crystal & symmetry & method & result \\
\hline
ordered Ba$_{0.5}$Ca$_{1.5}$Cu & Pm & r²SCAN & ΔH$_f$ -0.04 eV/atom \\
potassium nickel manganese oxide K$_3$Ni$_3$MnO$_8$ & C2/m & r²SCAN+U & V/N 12.2 Å^3/atom \\
ZnAl2Sb2Te & Cm & HSEsol & ΔH$_f$ -0.31 eV/atom \\
Fe2Mo3O12 & Pm & PBE+U & ρ$_{calc}$ 2.70 g/cc \\
Rb2CrP2 & C2/m & r²SCAN+rVV10 & net magnetization 0.00 Bohr magnetons per atom \\
nickel iron oxide NiFeO$_3$ & R3 & r²SCAN & V/N 9.5 Å^3/atom \\
Li2BeAl & F-43m & PBE & V/N 13.2 Å^3/atom \\
nickel chromium selenide NiCr$_2$Se$_4$ & C2/m & r²SCAN & ΔH$_f$ -0.69 eV/atom \\
La4Te3I2 & P-3m1 & vdW-DF3-opt2 & ΔH$_f$ -1.55 eV/atom \\
titanium tantalum sulfide Ti$_3$TaS$_2$ & P4mm & r²SCAN+rVV10 & V/N 16.3 Å^3/atom \\
A15 Nb$_3$Rh & - & r²SCAN & ΔH$_f$ -0.32 eV/atom \\
Au-Al compound Au$_4$Al & P-42$_1$c & r²SCAN & net magnetization 0.00 Bohr magnetons per atom \\
thallium magnesium vanadium oxide TlMgVO$_4$ & P1 & r²SCAN & net magnetization 0.00 Bohr magnetons per atom \\
Lu-Tl compound LuTl$_3$ & Pm-3m & r²SCAN & calculated band gap 0.00 eV \\
copper zinc aluminum telluride Cu$_2$Zn$_2$Al$_4$Te$_9$ & P1 & HISS & band gap calculated with HISS 2.54 eV; calculated excess of the smallest direct bandgap over the fundamental bandgap at the HISS level 0.14 eV \\
cesium lanthanum bismuth sulfide Cs$_2$LaBiS$_4$ & R-3m & HSE06 & calculated band gap 1.87 eV \\